DFT results

When PbYBiSe4 (P2/m) is calculated with r2SCAN, the calculated band gap is 0.7 eV.

When NaPaO3 (R-3) is calculated with HSE06, the calculated band gap is 5.2 eV.

When SrBr2 (Pmn21) is calculated with evGW0, the calculated band gap is 7.1 eV.

We ran HSE06 on SrH2 (Fm-3m) and found that its calculated band gap is 1.8 eV.

We ran r2SCAN+rVV10 on Li2SnF4 (Immm) and found that its calculated band gap is 2.3 eV.

We ran DD-r2SCANH with spin-orbit coupling on SrMg2Sb2 (P-3m1) and found that its calculated band gap is 1.6 eV.

We ran G0W0 with spin-orbit coupling on Li4CdAs2 (Pmm2) and found that its calculated band gap is 1.6 eV.

When CdTc2O6S2 (P-3m1) is calculated with HSE06, the calculated band gap is 2.6 eV.